PBE+U gives In$_{2}$NiFeF$_{7}$ in #44 a calculated gap between occupied and unoccupied bands at the sampled k-points (may overestimate the band gap, reported as 0 below 0.1 eV) of 1.50 eV. PBE+U predicts that TmFeGe$_{2}$O$_{7}$ in #12 (remark: 4f levels left out) has a calculated gap between occupied and unoccupied bands at the sampled k-points (may overestimate the band gap, reported as 0 below 0.1 eV) of 2.98 eV. r2SCAN gives KAgCrO$_{3}$ in #63 a calculated gap between occupied and unoccupied bands at the sampled k-points (may overestimate the band gap, reported as 0 below 0.1 eV) of 0.00 eV. PBE+U predicts that LiPd$_{2}$VO$_{4}$ in #129 has a calculated gap between occupied and unoccupied bands at the sampled k-points (may overestimate the band gap, reported as 0 below 0.1 eV) of 1.07 eV. PBE+U gives CaInNiO4 in P212121 a calculated gap between occupied and unoccupied bands at the sampled k-points (may overestimate the band gap, reported as 0 below 0.1 eV) of 1.47 eV. PBE gives Zr$_{2}$Mn$_{3}$Ga in #194 a calculated gap between occupied and unoccupied bands at the sampled k-points (may overestimate the band gap, reported as 0 below 0.1 eV) of 0.00 eV. PBE+U gives K$_{2}$LiNiF$_{6}$ in #225 a calculated gap between occupied and unoccupied bands at the sampled k-points (may overestimate the band gap, reported as 0 below 0.1 eV) of 2.34 eV. PBE gives Nd$_{6}$Ni$_{2}$In in #71 (remark: 4f levels left out) a calculated gap between occupied and unoccupied bands at the sampled k-points (may overestimate the band gap, reported as 0 below 0.1 eV) of 0.00 eV.